* adsorbed platinum cluster of 2 atoms on single-layer MoSe$_{2}$, most stable isomer lying flat on the surface: r2SCAN+rVV10 (remark: the flat form isn't level) shortest Pt-Pt distance within the cluster 2.64 Å, shortest distance to a surface Se atom 2.28 Å, net Bader charge on the cluster -0.31 e, net Hirshfeld spin moment on the cluster 0.0 μB, adhesion energy against the free cluster frozen in this shape (positive if bound) 3.27 eV